Computed values

| Compound | System | Method | Remark | Result |
|---|---|---|---|---|
| amorphous indium-gallium oxide (3:1 In:Ga) | O atom (bonded to 2 In and 1 Ga at 1.83 to 2.20 Å), quenched sample no. 6, free of defects | HSE06 on r²SCAN geometries | such values missed their lab check; a learned potential made the glass; the sign means little, as η is near 1 | C_Q(¹⁷O) -3.64 MHz |
| amorphous gallium-zinc oxide (1:2 Ga:Zn) | O atom (bonded to 3 Ga; 2.68 Å from the defect) at an O vacancy holding two H (charge 0; as two H on metals; the missing O was bonded to 1 Ga and 3 Zn; nearest metals Zn at 2.0 Å, Ga at 2.2 Å, Zn at 2.3 Å, Zn at 2.3 Å and Ga at 3.3 Å) | r²SCAN | such values missed their lab check; a learned potential made the glass | C_Q(¹⁷O) 5.73 MHz; quadrupolar asymmetry parameter ηQ 0.25 |
| amorphous In-Ga-Zn oxide (In:Ga:Zn = 1:1:2) | O atom (bonded to 4 Zn; 3.11 Å from the defect) at an O vacancy with one H 3.7 Å away (charge -1; as H on metal; the missing O was bonded to 2 Ga and 1 Zn; the metals nearest to the vacant site are Zn at 1.4 Å, In at 1.9 Å, Zn at 2.3 Å, Ga at 3.0 Å and Zn at 3.3 Å) | HSE06 on r²SCAN geometries | such values missed their lab check; a learned potential made the glass; metals trap two of the electrons, and in HSE06 such forms are almost never as stable as charge +1 | C_Q(¹⁷O) 2.22 MHz |
| amorphous gallium-zinc oxide (5:1 Ga:Zn) | O atom (bonded to 2 Ga and 1 Zn; 2.76 Å from the defect) at interstitial H (charge -1; as H on metal; nearest metals Zn at 1.6 Å, Ga at 1.8 Å, Ga at 2.7 Å, Ga at 2.8 Å and Ga at 2.8 Å) | r²SCAN | such values missed their lab check; a learned potential made the glass; usually not the lowest form at this charge | C_Q(¹⁷O) 4.18 MHz; quadrupolar asymmetry parameter ηQ 0.63 |
| amorphous In-Ga-Zn oxide (In:Ga:Zn = 2:1:2) | O atom (neighbours Ga at 1.84 Å (which has 4 O), Zn at 2.00 Å (4 O), Zn at 2.07 Å (3 O), Zn at 2.28 Å (4 O); 2.63 Å from the defect) at interstitial H (charge -1; as H on metal; nearest metals Zn at 1.7 Å, Zn at 1.7 Å, In at 3.2 Å, In at 3.2 Å and Zn at 3.5 Å) | LAK on r²SCAN geometries | such values missed their lab check; a learned potential made the glass; usually not the lowest form at this charge | C_Q(¹⁷O) 3.94 MHz; quadrupolar asymmetry parameter ηQ 0.78 |
| amorphous indium-zinc oxide (2:1 In:Zn) | O atom (bonded to 3 In and 1 Zn at 1.94 to 2.21 Å), quenched sample no. 6, free of defects | r²SCAN | such values missed their lab check; a learned potential made the glass | C_Q(¹⁷O) -2.16 MHz; quadrupolar asymmetry parameter ηQ 0.89 |
| amorphous oxide with a metal composition of In:Ga:Zn = 10:1:1 | O atom (bonded to 4 In at 2.15 to 2.24 Å), quenched sample no. 5, free of defects | r²SCAN | such values missed their lab check; a learned potential made the glass | C_Q(¹⁷O) -1.17 MHz; quadrupolar asymmetry parameter ηQ 0.61 |
| amorphous In-Ga-Zn oxide (In:Ga:Zn = 5:1:3) | O atom (bonded to 2 In and 1 Zn; 2.96 Å from the defect) at an O vacancy holding one H (charge -1; as H on metal; the missing O was bonded to 2 In and 2 Zn; nearest metals In at 1.6 Å, In at 2.0 Å, Zn at 2.1 Å, Zn at 3.2 Å and Zn at 3.5 Å) | HSE06 on r²SCAN geometries | such values missed their lab check; a learned potential made the glass; metals trap two of the electrons, and in HSE06 such forms are almost never as stable as charge +1; the sign means little, as η is near 1 | C_Q(¹⁷O) -3.18 MHz |